First-principles data

r²SCAN-L gives Zr<sub>4</sub>TiVN<sub>6</sub> (P3m1, No. 156) a N(E) within ~0.4 eV of E<sub>F</sub> of 0.470 states/eV per atom.
DFT-HSE06 predicts that B<sub>3</sub>P<sub>2</sub>Bi (P3m1, No. 156) has a N(E) within ~0.4 eV of E<sub>F</sub> of 0.055 states/eV per atom.
DFT (LDA) predicts that Zr<sub>2</sub>InAs (Cm, No. 8) has a N(E) within ~0.4 eV of E<sub>F</sub> of 0.515 states/eV per atom.
DFT-PBEsol predicts that NbVSe5 (C2) has a N(E) within ~0.4 eV of E<sub>F</sub> of 0.595 states/eV per atom.
DFT (LDA) predicts that Hf<sub>2</sub>TaReS<sub>4</sub>Se<sub>4</sub> (C2/m, No. 12) has a N(E) within ~0.4 eV of E<sub>F</sub> of 0.507 states/eV per atom.
DFT-PBEsol gives Ti4RuPd (P4/mmm) a N(E) within ~0.4 eV of E<sub>F</sub> of 0.778 states/eV per atom.
rev-vdW-DF2 predicts that BaSc<sub>3</sub>Al<sub>8</sub> (P3m1, No. 156) has a N(E) within ~0.4 eV of E<sub>F</sub> of 0.594 states/eV per atom.
DFT-r2SCAN predicts that RuCoNi<sub>2</sub>Si<sub>8</sub> (P4/mmm, No. 123) has a N(E) within ~0.4 eV of E<sub>F</sub> of 0.300 states/eV per atom.